Calculated properties

[r2SCAN+rVV10//rev-vdW-DF2] reaction Mo(EtCp)* → Mo(cyclo[C(CHCH3)CHCHCHCH])* + H* on Mo(110) (remark: the same calculation in rev-vdW-DF2 missed its lab check): intrinsic activation energy of the surface step, from the adsorbed reactant = 0.28 eV
[r2SCAN+rVV10] fluorinated wz-ZnO(101̄0), 11.9 F nm⁻², reaction Zn* + PEt3(g) → Zn(PEt3)* at a top Zn atom (originally bonded to 4 F and 1 O), 1.34 nm² surface cell (remark: not checked against measurements; a state may be metastable; the surface is metastable, as it has a lower form): reaction energy for uptake of the ligand = -1.81 eV
[LAK on r2SCAN geometries] amorphous In-Ga-Zn-O (In:Ga:Zn = 4:2:3), O atom (of a hydroxyl; neighbours Zn at 1.93 Å (which has 4 O), Zn at 2.20 Å (4 O), In at 2.37 Å (3 O); H at 0.994 Å; 0.99 Å from the defect) at interstitial H (charge -1; as a hydroxyl; nearest metals Zn at 2.5 Å, Zn at 2.5 Å, In at 2.6 Å, In at 2.9 Å and In at 3.0 Å) (remark: such values missed their lab check; a learned potential made the glass; it may ionize in a larger cell; metals trap two of the electrons, and in HSE06 such forms are almost never as stable as charge +1): ¹⁷O quadrupolar coupling constant C_Q = -4.74 MHz, quadrupolar asymmetry parameter η_Q = 0.28
[binary-encounter-Bethe (BEB) theory on Hartree-Fock orbitals with an ωB97M-V threshold] gaseous Ru(C4H6), name: (butadiene)ruthenium (remark: not checked against measurements; Hartree-Fock's electronic state may differ from DFT's): peak total electron-impact ionisation cross-section = 17.5 Å², energy of the electron-impact ionisation cross-section maximum = 70 eV
[HSE06 hybrid DFT] alpha-alumina in R3̄c, rhombohedral, Al-site Fe, charge -1, spin 2, about C1 symmetry, nucleus: O with 3 Al at 1.80 to 1.91 Å and 1 Fe at 2.01 Å, 2.01 Å from the atom with the most spin: isotropic ¹⁷O HFCC = -9.32 MHz, A_dip(¹⁷O) (A∥ = A_iso + 2A_dip) = -2.02 MHz, eQV_zz/h at the ¹⁷O nucleus = 2.16 MHz, electric field gradient asymmetry parameter = 0.86, Voronoi spin population of the atom = 0.046 electrons, s-projected spin magnetization within the atom's PAW sphere = 0.004 electrons
[r2SCAN+rVV10//rev-vdW-DF2] the reaction SiCl2OCH(CH3)2* → CH3CH(CH3)O* + SiCl2* on Si-terminated C54-TiSi2(111) (remark: the same calculation in rev-vdW-DF2 missed its lab check): intrinsic activation energy of the surface step, from the adsorbed reactant = 0.71 eV
[DFT (PBEsol)] amorphous SiO2 with 4.1 OH per nm², band of the torsion of OH bonded to Si (one mode per cell) at the reacting site after the step O-H* + Si(nPr)(OMe)3 → O-Si(nPr)(OMe)2* + MeOH, 1.5 nm² cell (remark: not checked against measurements; one small patch, and a learned potential made the glass; the product may have lower forms; less sure, as it couples to atoms that were held; rough, from few k-points): in-plane IR intensity per cell (x + y) = 170 km/mol
[DD-PBE0 on HSE06 geometries] 4H-silicon carbide, carbon divacancy, 4H, charge state +1, S = 1/2, hexagonal and quasi-cubic C sites, approximately Cs symmetry: total spin population on the C atoms = 0.34 electrons, total spin population on the Si atoms = 0.66 electrons